Computed values

We ran r2SCAN on the recoil ejection of AlCl(OH2) from the surface of rearranged form of amorphous Al2O3 with OH, then modified (added HCl: 3.6 per nm²) (kick along the outward normal to the group AlCl(OH2) as a whole, which has 3 Al-O bonds to the surface and whose Al lies 1.47 Å below the highest atom, 1.11 nm² cell at 0 K) (remark: a learned potential made the glass) and found that its mean length of its Al-O bonds to the surface before the kick is 1.85 Å, its Al-O bond length within the group before the kick is 2.00 Å, its Al-Cl bond length within the group before the kick is 2.17 Å, its average intra-group O-H bond length before the kick is 0.99 Å, its net Bader charge on the group before the kick is 1.62 e and its atoms-in-molecules (AIM) charge on the kicked Al before the impulse is 2.48 e.